DFT results

1. amorphous HfO2 film surface with an areal OH density of 6.7/nm², reaction O-[C4H12NSi]* + Hf(OiPr)4 → O-Hf(OiPr)3* + [C4H12NSi]OiPr (Hf(OiPr)4 = tetraisopropoxohafnium) at a full inhibitor layer of bis(dimethylamino)dimethylsilane (bound by SiMe2(NMe2)2 + H* → SiC4H12N* + C2H7N; 1.7 per nm²), 1.19 nm² periodic slab, gas held at 10 Pa: transition-state theory on r2SCAN+rVV10 (remark: not checked against measurements; crowded by its periodic images; one patch of a glass that a learned potential made; with estimated vibrations) log10 of the net turnover frequency in s⁻¹ at 150 °C, neglecting competing reactions -16.8, log10 of the net turnover frequency in s⁻¹ at 250 °C, neglecting competing reactions -14.5, log10 of the net turnover frequency in s⁻¹ at 350 °C, neglecting competing reactions -12.9
2. amorphous SiO2 film surface with an areal OH density of 4.1/nm², reaction O-[C10H23Si]* + Ru(EtCp)2 → O-Ru(EtCp)* + [C10H23Si]EtCp (Ru(EtCp)2 = bis(ethylcyclopentadienyl)ruthenium) at a full inhibitor layer of (dimethylamino)dimethyl(octyl)silane (bound by SiMe2(nOct)(NMe2) + H* → SiC10H23* + C2H7N; 2.8 per nm²), less one molecule per cell,, 1.45 nm² periodic slab, gas held at 10 Pa: transition-state theory on r2SCAN+rVV10 (remark: not checked against measurements; from a constrained structure, not a true saddle; one patch of a glass that a learned potential made; the reference layer relaxed to a lower form; the slab has a lower form; with estimated vibrations) log10 of the prefactor of the reaction from the adsorbed state in s⁻¹ at 250 °C 11.1, log k (base 10, k in s⁻¹) for the surface reaction from the adsorbed state at 250 °C -42.5
3. pristine TiN(100), (1,3-cyclohexadiene)(p-cymene)ruthenium adsorbed on a full inhibitor layer of butanethiol (bound by BuSH → C4H9S* + ½ H2; 5.6 per nm²), 1.78 nm² periodic slab, gas held at 10 Pa: transition-state theory on r2SCAN+rVV10 (remark: not checked against measurements; its electronic state is in doubt; the reference layer relaxed to a lower form; with estimated vibrations) log10 θ_mol,eq (fractional, non-reactive) at 250 °C -10.7